Computed values

rhombohedral Zr₃ON (#148) by phonons alone in r²SCAN, at 300 K -> mean free path of electrons at 300 K in r2SCAN, with any correction for spin-orbit coupling 2.5 nm, phonon-limited resistivity at 300 K in r2SCAN, with any correction for spin-orbit coupling 78.99 μΩ cm
tetragonal hafnium gallium antimonide (Hf₂GaSb₃) (#115) by r²SCAN -> magnetic moment 0.00 μB per atom